Computed values

Li2Tl3NpSe6 [C2/m, #12] | r2SCAN+rVV10 | states at the Fermi level per eV per atom of its element (Tl 6s): 0.33 | states at the Fermi level per eV per atom of its element (Tl 6p): 0.022 | states at the Fermi level per eV per atom of its element (Np 6d): 0.13 | states at the Fermi level per eV per atom of its element (Np 5f): 0.58 | states at the Fermi level per eV per atom of its element (Se 4p): 0.34
SrLaSn [P6_3/mmc, #194] | r2SCAN | elastic constant (C11): 68.5 GPa | elastic constant (C12): 43.8 GPa | elastic constant (C13): 15.9 GPa | elastic constant (C33): 71.1 GPa | elastic constant (C44): 23.1 GPa
KRuH2Cl8 [P-1] | r2SCAN+rVV10 | mean Bader charge (K): 0.90 e | mean Bader charge (Ru): 1.58 e | mean Bader charge (H): 0.38 e | mean Bader charge (Cl): -0.40 e
CsLaSnBr6 [P312, #149] | r2SCAN+rVV10 | hole mass (in the ab plane): 4.3 m_e | hole mass (along c): 7.8 m_e
CuAu6In [P4/mmm, #123] | r2SCAN | formation energy: -0.1 eV/atom
La3Pd2CuAl3 [P-62m, #189] | r2SCAN | width of hyperbolic range: 0.00 eV | mean interband ε2 from 800 to 2500 nm: 37
ScCu5Al7 [Imm2] | r2SCAN | field gradient Vzz (Sc): -0.29 ×10²¹ V/m² | field gradient's asymmetry (Sc): 0.39 | quadrupole coupling size (Sc): 1.54 MHz | highest NQR line (Sc): 0.326 MHz
Hf2MnGa3 [P6_3/mmc, #194] | r2SCAN | states at the Fermi level per eV per atom of its element (Hf 5d): 0.80 | states at the Fermi level per eV per atom of its element (Mn 3d): 0.60 | states at the Fermi level per eV per atom of its element (Ga 4s): 0.019 | states at the Fermi level per eV per atom of its element (Ga 4p): 0.10
Na2MgMn2O6 [C2/m, #12] | r2SCAN+U | effective density of valence states at 300 K: 1e+20 per cm³ | distance to the next valence band of its spin: 0.23 eV | distance to the valence top of the other spin: 0.37 eV
AuSbAs2 [R3m] | r2SCAN | interband ε2 (3 eV): 5.8 | interband ε2 (5 eV): 2.0
LaRuZn2 [Pnma, #62] | r2SCAN | interband ε2 (0.5 eV): 28 | interband ε2 (0.75 eV): 27 | interband ε2 (1 eV): 23 | interband ε2 (1.25 eV): 28 | interband ε2 (1.5 eV): 29 | interband ε2 (2 eV): 22
MgRhGe2 [Cmcm] | r2SCAN | unscreened plasma energy of free electrons: 4.32 eV | least unscreened plasma energy over polarisations: 3.74 eV | lowest plasmon: 17.85 eV | sunlight absorbed by an opaque piece: 44 % | daylight through a 10 nm film: 22 % | width of hyperbolic range: 0.00 eV
BaYTe2F [P4/mmm, #123] | r2SCAN+rVV10 | nearest neighbours (Y–F): 2.18 Å | nearest neighbours (Y–Te): 3.00 Å | nearest neighbours (Ba–Te): 3.71 Å
Ru3AuAl4 [Pmmm, #47] | r2SCAN | reflectance (450 nm): 46 % | reflectance (550 nm): 47 % | reflectance (633 nm): 45 % | reflectance (650 nm): 44 %
LiAcO2 [Cmcm] | r2SCAN shifted to the HSE06 gap | refractive index at 589 nm (along a): 2.04 | refractive index at 589 nm (along b): 2.01 | refractive index at 589 nm (along c): 1.98
BaMo3Se3 [P6_3/m, #176] | r2SCAN | absorption of a small sphere in water (400 to 700 nm): 5.9 μm²/μm³ | absorption of a small sphere in water (700 to 1350 nm): 4.7 μm²/μm³
KFe2Mo2O10H3 [C2/m, #12] | HSE06 | computed least direct gap: 2.72 eV
LaCu3Ni4O12 [Im-3, #204] | r2SCAN+U | nearest neighbours (Cu–O): 1.85 Å | nearest neighbours (Ni–O): 1.95 Å | nearest neighbours (La–O): 2.60 Å
Fr3YF7 [Cm, #8] | HSE06 | computed band gap: 2.9 eV
Na3TcO5 [P3_121, #152] | r2SCAN shifted to the HSE06 gap | onset of direct absorption at 1 per μm: 3.08 eV | computed onset above band gap: 0.04 eV | onset of direct absorption at 10 per μm: 3.71 eV | direct absorption at 589 nm: 0.00 per μm | efficiency of an ideal solar cell 0.5 μm thick by direct absorption: 3.1 %
NaHg2GaCl4 [P1, #1] | r2SCAN+rVV10 | electron effective mass: 0.47 m_e
Li14P2O3N6 [P-3, #147] | r2SCAN | electrons per atom (filled shells, P 3p): 1.3 | band centre from the valence band top (filled shells, P 3p): -4.91 eV | electrons per atom (filled shells, O 2p): 5.3 | band centre from the valence band top (filled shells, O 2p): -3.68 eV | electrons per atom (filled shells, N 2p): 4.7 | band centre from the valence band top (filled shells, N 2p): -2.07 eV
SrLaO2At [P21/m] | r2SCAN+rVV10 shifted to the HSE06 gap | refractive index at 589 nm (nearly perpendicular to the bc plane): 2.03 | refractive index at 589 nm (along b): 2.07 | refractive index at 589 nm (at 6° from c): 2.12
CaNi3AgB [P6/mmm] | r2SCAN | states at the Fermi level per eV per atom of its element (Ca 3d): 0.15 | states at the Fermi level per eV per atom of its element (Ni 3d): 0.28 | states at the Fermi level per eV per atom of its element (Ag 4d): 0.049 | states at the Fermi level per eV per atom of its element (B 2p): 0.21
C16H20Fe4MoN4O20 [I-42m, #121] | r2SCAN+rVV10 | field gradient Vzz (Mo): -3.72 ×10²¹ V/m² | field gradient's asymmetry (Mo): 0.45 | quadrupole coupling size (Mo): 1.98 MHz | highest NQR line (Mo): 0.572 MHz
Cs4AuBr3 [Cmmm, #65] | r2SCAN+rVV10 | hole mass (along c): 2.4 m_e | hole mass (along b): 6.9 m_e | hole mass (along a): 18 m_e
Hf3ZrAs2P2 [P3m1] | r2SCAN | mean interband ε2 from 800 to 2500 nm: 34
CrNbS4 [P2/m, #10] | r2SCAN+rVV10 | mean Bader basin volume (Cr): 9.3 Å³ | mean Bader basin volume (Nb): 11.6 Å³ | mean Bader basin volume (S): 24.3 Å³
Ba2LaFeO5 [P2_1/c, #14] | r2SCAN+U | bulk modulus: 71 GPa
Dy4GaSbS9 [Aea2, #41] | r2SCAN (remark: 4f levels left out) | energy above hull: 0.0 meV/atom | density: 5.70 g/cm³ | formation energy with spin-orbit coupling: -1.801 eV/atom [experiment: density 5.757 g/cm³ (orthorhombic, calculated from X-ray cell)]
Rb2FeNpO6 [Fm-3m, #225] | HSE06 | computed least direct gap: 2.42 eV | computed band gap with spin-orbit coupling: 2.22 eV
KFeP2O7 [P2_1/c, #14] | r2SCAN+U | energy above hull: 0.0 meV/atom | density: 3.05 g/cm³